Calculated properties

gaseous VOF2, name: difluorooxovanadium by ωB97M-V//ωB97X-D3(BJ) → V 3d character of the excess-electron orbital in the relaxed anion 87 %, F 2p character of the excess-electron orbital in the relaxed anion 10 %, r.m.s. radius of the attached electron's orbital in the geometry-optimised anion 1.0 angstrom